formula & symmetry & functional & remark & formation energy [eV per atom] \\
\hline
Sc4CSeS2 & P-1 & BLYP & doubtful: it includes the strain energy of another functional's geometry & -1.68 \\
Al3AsS3 & Cm & HSE & - & -1.00 \\
LiGe2As3 & Imm2 & HSE & - & -0.20 \\
Sr2NiCuP2 & P-6m2 & PET-OMat-S (machine-learned potential) & - & -0.84 \\
Hf2MoSe4Te2 & P-6m2 & r²SCAN+rVV10 & - & -0.99 \\
SnHg3Se4 & I4/mmm & GGA-PBEsol & - & -0.22 \\
TaCoAg2Al4 & P4/mmm & DFT-LDA & - & -0.14 \\
TiIr4Ge3 & I4/mmm & rev-vdW-DF2 & - & -0.11 \\
ordered Cs0.5K2.5Sb & P3m1 & rSCAN & doubtful: it includes the strain energy of another functional's geometry & -0.51 \\
Ag8In3Sb & R3m & SG4 & - & 0.01 \\
CaGaAsO & P6_3mc & SCAN+rVV10 & doubtful: it includes the strain energy of another functional's geometry & -1.79 \\
Mg2Mn2S3Se & R3m & r²SCAN & not the ground state & -1.32 \\
SrPdF5 & Immm & DFT-LDA & doubtful: it includes the strain energy of another functional's geometry & -2.66 \\
Mg2Fe3Al & R-3m & HSE & doubtful: it includes the strain energy of another functional's geometry & 0.11 \\
In3TiSn2N2 & P3m1 & HSE & - & -0.07 \\
Cu3HgZn & C2/c & PET-OMat-S (machine-learned potential) & - & 0.08 \\
AlTa2Nb4 & C2/m & r²SCAN & - & -0.07 \\
TiCrAs2 & Pmc2_1 & GGA-PBEsol & - & -0.54 \\
PtCo7 & P-6m2 & r²SCAN & doubtful: it includes the strain energy of another functional's geometry & -0.04 \\
InScGe2O7 & C2/m & r²SCAN & doubtful: it includes the strain energy of another functional's geometry & -2.33 \\
Sc4GeSe3 & P2/c & GGA-PBEsol & - & -1.53 \\
Li2Ba2AsBi & Ama2 & TPSS & doubtful: it includes the strain energy of another functional's geometry & -0.97 \\
HgAl2O4 & P-42m & GGA-PBEsol & - & -2.16 \\
HfZrIr2Co2Pb2 & P-4m2 & HSE & doubtful: it relaxed to a cell whose proportions differ from the given one's by over 8% & -0.52 \\